CaBiCuS$_{3}$ (space group P2$_{1}$/m); r2SCAN shifted to the HSE06 gap; theoretical absorption onset relative to the band gap: 0.42 eV; threshold energy for direct absorption of 10 per micrometer: 3.09 eV; direct contribution to the absorption coefficient at 589 nm: 0.19 per μm; ideal solar cell efficiency η (thickness L = 0.5 μm, direct absorption): 12.2 %
platinum monoboride (space group P-1); DFT (r2SCAN); elastic modulus c$_{11}$: 247 GPa; elastic modulus c$_{12}$: 200 GPa; elastic modulus c$_{13}$: 171 GPa; elastic modulus c$_{22}$: 327 GPa; elastic modulus c$_{23}$: 254 GPa; elastic modulus c$_{33}$: 434 GPa
V2IrB2 (space group Pnnm), 193Ir Mössbauer spectrum; DFT (r2SCAN); Ir isomer shift relative to Ir metal: 0.90 mm/s
CuIrS2 (space group P1); DFT (r2SCAN); theoretical smallest direct band-gap energy E$_{g}$,dir: 0.91 eV; theoretical band gap with SOC: 0.48 eV
Mn$_{3}$Pt$_{4}$Zn (space group Pmmm); DFT (r2SCAN); density of states at the Fermi level with spin-orbit coupling: 0.17 per eV per atom; cohesive energy per atom with spin-orbit coupling (SOC): 4.66 eV per atom
LiAm$_{3}$TaO$_{6}$ (space group R-3c); DFT (r2SCAN); formation enthalpy: -2.91 eV per atom
OsC$_{3}$O$_{3}$Cl$_{2}$ (space group C2/m); r2SCAN+rVV10; cell volume per atom: 17.8 Å3/atom
ZrMnGe (space group Pnma); DFT (r2SCAN); Bader partial charge averaged over Zr sites: 1.39 e; Bader partial charge averaged over Mn sites: 0.16 e; Bader partial charge averaged over Ge sites: -1.55 e
Sc$_{5}$AuIn$_{4}$ (space group P4/mmm); DFT (r2SCAN); Sc 3d contribution to N(E$_{F}$) in states per eV per Sc atom: 0.97; Au 5d contribution to N(E$_{F}$) in states per eV per Au atom: 0.10; In 5s contribution to N(E$_{F}$) in states per eV per In atom: 0.022; In 5p contribution to N(E$_{F}$) in states per eV per In atom: 0.21
VO(HPO$_{4}$)·4H$_{2}$O (space group P-1); r2SCAN+U+rVV10; convex hull distance ΔE$_{hull}$: 3 meV atom⁻¹; theoretical density: 2.34 g/cm^3
MnFeZnGa (space group I-4m2); DFT (r2SCAN); N(E$_{F}$): 0.36 per eV per atom
NiCrO(PO$_{4}$) (space group C2/c); hybrid DFT (HSE06); theoretical bandgap energy: 3.98 eV
Pb$_{2}$(OH)$_{2}$BrCl (space group Cm); DFT (r2SCAN); conduction-band effective mass: 0.43 m_0
Ca$_{4}$H$_{6}$O (space group P4$_{2}$/nmc); DFT (r2SCAN); conduction-band effective mass: 1.60 m_0
BaLaSi4N7 (space group P63mc); DFT (r2SCAN); incompressibility: 165 GPa
MgAlF$_{5}$·2H$_{2}$O (space group Imma); DFT (r2SCAN); pressure derivative of the band gap: 36.4 meV/GPa; theoretical V(dE_g/dV): -2.53 eV; theoretical hydrostatic deformation potential of the lowest direct gap (dE/d ln V): -2.76 eV; bulk modulus: 69.4 GPa
K$_{3}$LiCu$_{2}$F$_{9}$ (space group P-3m1); DFT (r2SCAN); ΔE to next VB (same spin): 0.91 eV
Cs$_{2}$CeY$_{2}$S$_{6}$ (space group C2/m); r2SCAN+rVV10; electric field gradient (EFG) V$_{zz}$ at yttrium nuclei: 2.64 ×10²¹ V/m²; asymmetry parameter of the electric field gradient at Y: 0.09
ScCuSi (space group P2$_{1}$/m); DFT (r2SCAN); Bader partial charge averaged over Sc sites: 1.55 e; Bader partial charge averaged over Cu sites: -0.43 e; Bader partial charge averaged over Si sites: -1.12 e
CsRbGa$_{2}$As$_{2}$O$_{7}$ (space group Imm2); DFT (r2SCAN); elastic modulus c$_{44}$: 9.3 GPa; elastic modulus c$_{55}$: 25.9 GPa; elastic modulus c$_{66}$: 18.2 GPa
Ti$_{3}$SnC (space group Cmcm); DFT (r2SCAN); density of states at the Fermi level with spin-orbit coupling: 0.54 per eV per atom
Hf$_{2}$Co$_{2}$Sn (space group P4/mbm); DFT (r2SCAN); highest spin moment in any atom-centred sphere: 1.38 μB; average spin splitting in the highest 1 eV of occupied states: 0.072 eV; avg. spin splitting (CBM to CBM + 1 eV): 0.074 eV; maximum current spin polarization: 23 %; energy difference E$_{non}$-AM − E$_{AM}$ between the most stable non-altermagnetic and altermagnetic orders: 36 meV per magnetic atom
monoclinic In2UBr4F2 (space group C2/m, #12); hybrid DFT (HSE06); theoretical bandgap energy: 3.25 eV
potassium yttrium carbonate (space group C2/c); DFT (r2SCAN); average QTAIM atomic volume of K: 19.2 Å³; average QTAIM atomic volume of Y: 12.1 Å³; average QTAIM atomic volume of C: 3.1 Å³; average QTAIM atomic volume of O: 15.4 Å³